Crystal & Symmetry & Theory & Compression modulus [GPa] \\
\hline
Pd$_{15}$Se$_2$ & P4mm & DFT-r2SCAN & 141 \\
KPd$_4$Se$_2$F$_4$ & P$\bar{4}$2m & DFT-r2SCAN & 36 \\
V$_5$W$_{16}$MoSnSb & I4mm & DFT-r2SCAN & 220 \\
NaV2Mo2O8(AsO4) & P-1 & r2SCAN+rVV10 & 31 \\
NiRhAl2 & P4/mmm & r2SCAN+rVV10 & 198 \\
CsSc$_4$GeS$_4$ & R$\bar{3}$m & DFT-r2SCAN & 69 \\
BiHfTaO$_6$ & P312 & DFT-r2SCAN & 149 \\
LaMg$_2$Ni$_9$ & R$\bar{3}$m & DFT-r2SCAN & 140 \\
polar Dion–Jacobson phase CsNdNb$_2$O$_7$ & - & DFT-PBEsol & 71 \\
PrPdGa2 & Cmcm & DFT-r2SCAN & 94 \\
Mo$_2$SiB$_2$ & I$\bar{4}$m2 & DFT-r2SCAN & 277 \\
Ca$_3$HgTe$_3$Se & Pm$\bar{3}$m & r2SCAN+rVV10 & 47 \\